First-principles data

| compound | space group | theory | remark | ΔH$_{f}$ [eV atom⁻¹] |
|---|---|---|---|---|
| Ga$_{4}$N$_{3}$F$_{3}$ | Cm | SevenNet-0 (machine-learned potential) | - | -1.07 |
| Y$_{6}$NbSe$_{12}$ | R$\bar{3}$ | PBEsol | - | -1.53 |
| In$_{5}$Ga$_{3}$P$_{8}$ | C2/m | r2SCAN | - | -0.06 |
| Ta2TiSiC4 | P3m1 | r2SCAN+rVV10 | doubtful: it includes the strain energy of another functional's geometry | -0.16 |
| NbMoAgAl5 | Pmm2 | PBEsol | - | -0.27 |
| NaRhS$_{2}$ | R3m | HSE06 | - | -0.96 |
| RbCoSe$_{2}$ | C2/c | PBEsol | - | -0.57 |
| KInI$_{3}$ | R$\bar{3}$ | N12 | - | -0.82 |
| V$_{3}$Al$_{2}$C$_{2}$N$_{3}$ | R3m | SevenNet-l3i5 (machine-learned potential) | - | -0.79 |
| C$_{4}$H$_{6}$Cl$_{10}$Si$_{4}$ | P$\bar{1}$ | rVV10 | - | -0.84 |
| Ba$_{2}$SrGaO | P4/mmm | LAK | - | -1.31 |
| MgMoIr$_{2}$ | P4/mmm | optB88-vdW | doubtful: it includes the strain energy of another functional's geometry | -0.39 |
| NbRu$_{5}$Al$_{4}$ | P4/mmm | HSE06 | - | -0.82 |
| Ga$_{5}$In$_{3}$N$_{7}$As | P3m1 | r2SCAN+rVV10 | - | -0.30 |
| YSc$_{4}$Ir$_{5}$ | P4/mmm | vdW-DF2 | doubtful: it includes the strain energy of another functional's geometry | -1.08 |
| In$_{5}$P$_{4}$Sb | R3m | r2SCAN | - | -0.30 |
| La4O3 | I4/mmm | WC | - | -2.57 |
| Mn$_{5}$Ga$_{6}$ | Immm | MACE-MPA-0 (machine-learned potential) | - | -0.14 |
| Ti$_{4}$NbGa$_{3}$ | I4/mmm | MACE-MPA-0 (machine-learned potential) | - | -0.39 |
| Sc$_{4}$SiO$_{8}$ | C2/m | r2SCAN | - | -3.51 |
| LiMgSc$_{8}$Au$_{2}$Zn$_{4}$ | P2/m | r2SCAN | - | -0.44 |
| SrP | C2/m | HSE06 | doubtful: it includes the strain energy of another functional's geometry | -0.91 |
| MoPtSe$_{2}$Te$_{2}$ | Cm | rev-vdW-DF2 | - | -0.25 |
| Zr$_{3}$Rh$_{4}$Ni | P4/mmm | PET-OMat-S (machine-learned potential) | - | -0.62 |
| SrCaGeO4 | Cmcm | LDA | doubtful: it includes the strain energy of another functional's geometry | -2.81 |
| Ce-Y-Mn-Sn compound Ce2YMn4Sn4 | No. 71 | r2SCAN | doubtful: it includes the strain energy of another functional's geometry | -0.39 |
| MgGeIn2O5 | P3m1 | rev-vdW-DF2 | - | -1.65 |
| Zn$_{4}$GeSb$_{3}$ | Pm$\bar{3}$m | LDA | doubtful: it includes the strain energy of another functional's geometry | 0.17 |
| Co$_{2}$Pt$_{4}$AuNi | P4mm | MS1 | doubtful: it includes the strain energy of another functional's geometry | -0.16 |
| Ca$_{2}$ZrO$_{2}$Se$_{2}$ | I4/mmm | PBEsol | - | -2.53 |
| Ca$_{2}$Y$_{3}$ScO$_{8}$ | Cm | MACE-MPA-0 (machine-learned potential) | - | -3.46 |
| BeHg$_{3}$Te$_{4}$ | I$\bar{4}$2m | SevenNet-0 (machine-learned potential) | - | -0.23 |